Computed values

According to HSE06, the Mo-Cu-Ni compound MoCuNi₂ [I4/mmm, tetragonal] (at the lattice parameters of MoPtNi₂) has a total magnetic moment per atom of 0.35 μB/atom.
According to PET-OMat-S+D3(BJ) (machine-learned potential), the zinc indium selenide Zn₃In₂Se₆ [R3, rhombohedral] has a shear modulus (VRH average) of 21.51 GPa, an E_Hill of 55.18 GPa, an elastic stiffness constant C11 of 75.89 GPa, an elastic stiffness constant C12 of 33.54 GPa, an elastic stiffness constant C13 of 19.13 GPa and an elastic stiffness constant C33 of 86.18 GPa.
At the AM05 level, the sodium rhodium fluoride NaRhF₆ [R3̄, rhombohedral] shows a mean density of states in a window of roughly ±0.2 eV centred on EF of 0.894 states/eV per atom, a spin polarization ratio near the Fermi energy of -99.96 % and a largest local spin magnetic moment μ_spin of 1.117 μB.
According to LDA, the tantalum selenide Ta₃Se [Pm3̄n, cubic] has an E_f of -0.03 eV per atom.
At the PBEsol level, HgAlTlSnBr₄ [Cm, monoclinic] (remark: without LO-TO splitting) shows a highest optical phonon frequency at Γ of 188 cm-1.
At the PBEsol level, the Pt-Tl compound Pt₅Tl [Cmmm, orthorhombic] shows a B0 of 236 GPa.
At the HSE06 level, C16 Zr₂Ni (remark: without LO-TO splitting) shows a highest optical phonon frequency at Γ of 205 cm-1.
At the HSE03 level, the Rh-Cu compound Rh₂Cu₃ [R3̄m, rhombohedral] (+1.5% (0001) biaxial strain) shows a mean density of states in a window of roughly ±0.2 eV centred on EF of 0.662 states/eV per atom, a strain-induced change in total energy of 5.873 meV atom⁻¹ and a direction-averaged in-plane stress σip (positive for tension) of 4.731 GPa.
At the PBEsol level, Rb₄HICl₂ [Cmmm, orthorhombic] (remark: doubtful) shows a mh* (harmonic average over directions) of 3.363 m_0.
According to PBEsol, the potassium lithium cadmium oxide KLiCdO₂ [P3m1, trigonal] has a mh* (harmonic average over directions) of 0.931 m_0, a shear modulus (VRH average) of 32.88 GPa, an E_Hill of 84.19 GPa, an elastic stiffness constant C11 of 100.6 GPa and an elastic stiffness constant C12 of 39.52 GPa.
According to PET-MAD-S 1.6 (machine-learned potential), Mg₂AsP₇ [P1, triclinic] (remark: without LO-TO splitting) has a highest optical phonon frequency at Γ of 456 cm-1.
At the r2SCAN level, ScSbNi₂O₆ [R3, rhombohedral] (remark: not the ground state) shows a total magnetic moment per atom of 0.40 μB/atom.
According to EAM (force field), TiTaNi2Al4 [Pmm2] (remark: doubtful: it relaxed to a cell whose proportions differ from the given one's by over 8%) has a cell volume per atom of 15.6 Å^3/atom.
At the HSE06 level, MgHfN2 [P3m1] shows an E_f of -1.43 eV per atom.
According to HSEsol+SOC, CuGaGe₂O₆ [R3, rhombohedral] (at the lattice parameters of CuGaSn₂O₆) (remark: doubtful) has a theoretical minimum direct band gap of 0.249 eV.
At the PET-OMat-S (machine-learned potential) level, TiGeO₄ [P2/c, monoclinic] shows an average κL at 300 K of 7.274 W/(m K) and a Tr(κL)/3 at 300 K with zero isotopic mass variance of 7.330 W/(m K).
According to PET-OMat-S (machine-learned potential), PdNiGe [P4/nmm] has an E_f of -0.46 eV per atom.
According to PBEsol, PtPdAgSb [F-43m] has an E_f of -0.22 eV per atom.
At the HISS level, the cesium gold iodide Cs₅AuI₄ [I4/mmm, tetragonal] shows a theoretical minimum direct band gap of 3.405 eV.
At the PBEsol level, Ga2GeS [I-42d] (at 4 GPa) shows a theoretical VBM–CBM gap of 1.05 eV.
At the PBEsol level, Li₄CuNI₂ [Immm, orthorhombic] shows a cell volume per atom of 19.4 Å^3/atom.
According to PBEsol, Al₆P₃SbAs₂ [Cm, monoclinic] (at the lattice parameters of Ga₆P₃SbAs₂) has a lowest zone-center optical phonon frequency (negative if imaginary) of 52.61 cm-1.
According to r2SCAN, MgZrIrCo [F-43m] (-1.5% biaxial strain in the (110) plane) has a ρ_calc of 10.03 g/cm³, a nearest-neighbor distance averaged over all atoms of 2.676 Å, a distance from zirconium to the closest atom in its first coordination shell of 2.675 Å, a longest Zr bond length in the first coordination shell of 2.729 Å and an out-of-plane strain normal to (110) of 1.122 %.
At the PET-MAD-S 1.6 (machine-learned potential) level, the magnesium mercury zinc sulfide MgHg₂Zn₂S₅ [I4̄m2, tetragonal] shows a shear modulus (VRH average) of 20.68 GPa, an E_Hill of 55.95 GPa, an elastic stiffness constant C11 of 97.10 GPa, an elastic stiffness constant C12 of 34.49 GPa, an elastic stiffness constant C13 of 55.54 GPa and an elastic stiffness constant C33 of 83.76 GPa.